Simulation summary

When the (001) surface of rock-salt InN (Fm-3m) (9.3 Å film) is calculated with PBE (remark: doubtful: it includes the strain energy of another functional's geometry), the specific surface energy is 0.67 J/m^2.
We ran PBEsol on Ga on the Mg site in calcium magnesium sulfide CaMgS$_{2}$ (#166) (1 in 7) and found that its net spin magnetisation per cell is 1 μ_B and its maximum local spin moment is 0.340 μ_B.